formula	system	theory	remark	relative change in ideal tensile strength, (σ_max − σ_max(clean GB))/σ_max(clean GB) [%]
fcc Cu Σ5(310)[001] symmetric tilt grain boundary with substitutional Co	one Co atom per 0.20 nm² of boundary, pulled along its normal at 0 K with the lateral lattice held, 40-site bicrystal 3.6 Å across at its narrowest with boundaries 12 Å apart	RPBE	not checked against measurements; less sure, as a step didn't converge; the boundary with Co gave way in part first, so it may depend much on the loading steps; too small to tell from the scatter between runs	5.3
interstitial C at the Σ7 (321)[-111] symmetric tilt grain boundary in bcc W	one C atom per 0.38 nm² of boundary, pulled along its normal at 0 K with the lateral lattice held, 60-site bicrystal 5.5 Å across at its narrowest with boundaries 13 Å apart	r2SCAN	not checked against measurements; too small to tell from the scatter between runs	1.9